First-principles data

| compound | system | theory | remark | result |
|---|---|---|---|---|
| hydroxyl-terminated hexagonal La₂O₃(0001) with a surface OH density of 10.0 nm⁻² | O atom (in CHO2; bonded to C, and to La of the surface; accepting an H bond from O) of the adsorbed product of the step OH* + HCOOH → O2CH* + H2O, coverage 0.83 per nm² | r2SCAN ΔSCF on r2SCAN+rVV10 geometries | not checked against measurements; one of several forms of this termination; the surface is metastable, as it has a lower form; the product may have lower forms | initial-state contribution to the oxygen 1s chemical shift from oxygen bonded to carbon in HCOOH vapour -1.00 eV |
| α-cristobalite SiO₂ (101) with silanol number αOH = 4.9 nm⁻² (single silanols) | O atom (in C4FeO4; bonded to C; O-C 1.14 Å; one of 2 alike) of the adsorbed product of the step Fe(CO)5 → Fe(CO)4* + CO, coverage 0.61 per nm² | r2SCAN ΔSCF on r2SCAN+rVV10 geometries | its lab check passed, but had no case like this; the product may have lower forms | O 1s initial-state shift vs. the substrate line 1.75 eV |